LAK ΔSCF on r²SCAN geometries run on amorphous InGaZnO4 of low density (5.24 g/cm³), Ga atom (with a share of the trapped electrons; neighbours O at 1.86, 1.89 and 1.97 Å; nearest metal Zn at 2.49 Å; 1.37 Å from the defect) at an O vacancy (charge 0; the missing O was bonded to 1 In, 1 Ga and 1 Zn; nearest metals Ga at 1.4 Å, Zn at 1.8 Å, In at 2.2 Å, Zn at 3.0 Å and In at 3.5 Å) (remark: not checked against measurements; a learned potential made the glass) finished: gallium 2p core-level binding energy minus its mean value in the film without defects = -0.61 eV